Computed values

Calculations on Mo (space group Im-3m) (uniaxial tension along [111] superimposed on a constant hydrostatic pressure of 8 GPa, other stress components relaxed, stress and strain relative to the hydrostatic state) with r2SCAN meta-GGA yield a distance between the Mo-Mo neighbours that the load stretches most (at 12.5% tensile strain) of 3.042 Å, a distance between the Mo-Mo neighbours that the load stretches most (at 15% tensile strain) of 3.109 Å, a distance between the Mo-Mo neighbours that the load stretches most (at 17.5% tensile strain) of 3.177 Å, a distance between the Mo-Mo neighbours that the load stretches most (at 20% tensile strain) of 3.245 Å, a distance between the Mo-Mo neighbours that the load stretches most (at 22.5% tensile strain) of 3.312 Å and a distance between the Mo-Mo neighbours that the load stretches most (at 25% tensile strain) of 3.380 Å.